Computed values

When the etch step NF3(g) → F (on 1 Zn) + NF2 (on 1 S) (NF3 breaking its N-F bond) on bare zinc-blende ZnS(110) (1.22 nm² cell) is calculated with r2SCAN+rVV10, the transition-state Bader charge of the reacting Zn atom is 1.06 e, the transition-state Bader charge of the reacting N atom is 0.78 e and the transition-state Bader charge of the reacting F atom is -0.52 e. When the reaction O-ZnMe* + H2O → O-Zn(OH)* + CH4 (co-reactant's ligand exchange; following O-H* + ZnMe2 → O-ZnMe* + CH4; the grafted Zn is bonded to one O and one OH of the surface) on hydroxylated bixbyite In2O3(111) with 3.4 bridging OH/nm² (1.78 nm² surface cell) is calculated with r2SCAN+rVV10, the transition-state Bader charge of the reacting Zn atom is 1.23 e, the transition-state Bader charge of the reacting C atom is -0.44 e, the transition-state Bader charge of the reacting O atom is -1.22 e and the transition-state Bader charge of the reacting H atom is 0.41 e.